Task: estimate the r2SCAN meta-GGA result for the (331) surface of PdSn2 [#225].
Answer: E_vac − EF 4.4 eV

Q: What does r2SCAN meta-GGA give for the (101) surface of La2MnO4 [#139]?
A: The E_vac − EF is 2.9 eV.

Q: What does DFT (PBEsol) give for the (112) surface of TiNbAl2 [#139]?
A: The E_vac − EF is 4.5 eV.

Q: What does r2SCAN meta-GGA give for the (101) surface of YHf2Ir2 [#139]?
A: The E_vac − EF is 3.1 eV.

Task: estimate the r2SCAN meta-GGA result for the (10-11) surface of diiron arsenide [#189].
Answer: E_vac − EF 4.5 eV

Q: What does r²SCAN+rVV10 give for the (0001) surface of Ag2Pt3HfSe6 [P-3m1]?
A: The E_vac − EF is 4.8 eV.

Task: estimate the r2SCAN meta-GGA result for the (20-1) surface of Sc8C5 [#12].
Answer: E_vac − EF 4.0 eV

Q: What does r2SCAN meta-GGA give for the (111) surface of Zr2Ru4PbSn [#123]?
A: The E_vac − EF is 3.7 eV.